Calculated properties

single O vacancy in the near-interface region of an amorphous SiO$_2$/(010)-oriented β-Ga$_2$O$_3$ structure, z = 0.4 Å into a-SiO$_2$ (z = 0 at interface 1), bonding neighbors: 2 Ga, 1 Si by HISS (remark: one site in one model; a metastable level in HSE06; not converged with the cell's size; the same calculation in HSE06 missed its lab check) -> transition level above valence band of β-Ga2O3 (+2/+1) 4.48 eV, transition level above valence band of β-Ga2O3 (+1/0) 3.10 eV